zinc blende SiGe (#216), P_Si-P_Ge complex, an ordered alloy, charge +1, spin 1/2, about C3v symmetry by r²SCAN on HSE06 geometries -> spin population summed over all Ge atoms 0.19 electrons, spin population summed over all P atoms 0.59 electrons, spin population summed over all Si atoms 0.22 electrons